Calculated properties

Formula & Space group & System & Method & Remark & Spectral width of the emission at T = 0 K (h⁺ capture, initial q = 0) [eV] \\
\hline
monoclinic HfO2 & P21/c & interstitial tungsten (W_i), net spin 1 μB at charge +1 and 0 μB at charge 0 & HISS & the spin is unsure; the host also self-traps holes; such values missed their lab check & 0.48 \\